Calculated properties

Within r2SCAN+rVV10, an interstitial Cu atom (Cu_i) in ordered GeSe0.75S0.25 (space group P-1, triclinic) (an ordered alloy) is found to have a distance from the Cu atom to its nearest neighbour, Ge (charge +1) of 2.33 Å.